{"formula": "Si7C", "sg": "Pmm2", "case": "-2.4% uniaxial strain along [010]", "xc": "r2SCAN", "first-shell Si bond distance (max.) [angstrom]": 2.370, "strain averaged over the two transverse directions [%]": 0.477}
{"formula": "Si5C", "sg": "#44", "xc": "PBEsol", "first-shell Si bond distance (max.) [angstrom]": 2.344}
{"formula": "ordered Si0.5Ge0.5O2", "sg": "#9", "xc": "r2SCAN", "first-shell Si bond distance (max.) [angstrom]": 1.623}
{"formula": "ZrSi2", "sg": "Cmcm", "case": "+1.5% uniaxial strain along [100]", "xc": "r2SCAN", "first-shell Si bond distance (max.) [angstrom]": 2.993, "strain averaged over the two transverse directions [%]": -0.397}
{"formula": "Ge2SiC", "sg": "#25", "case": "+1.5% (001) biaxial strain", "xc": "r2SCAN", "remark": "doubtful: the k-mesh, or the interpolation on it, may be too coarse", "first-shell Si bond distance (max.) [angstrom]": 1.913, "out-of-plane strain ε⊥ for the (001) orientation [%]": -1.017}
{"formula": "Ag2CdSiS4", "sg": "Pmn21", "case": "-2.4% biaxial strain in the (010) plane", "xc": "r2SCAN", "first-shell Si bond distance (max.) [angstrom]": 2.137, "out-of-plane strain ε⊥ for the (010) orientation [%]": 2.946}
{"formula": "ordered SrNiSi2.5Ge0.5", "sg": "#38", "xc": "r2SCAN", "first-shell Si bond distance (max.) [angstrom]": 2.552}
{"formula": "Sn5GeSi3C", "sg": "Cm", "case": "-3% biaxial strain in the (001) plane", "xc": "r2SCAN", "first-shell Si bond distance (max.) [angstrom]": 2.611, "out-of-plane strain ε⊥ for the (001) orientation [%]": 2.382}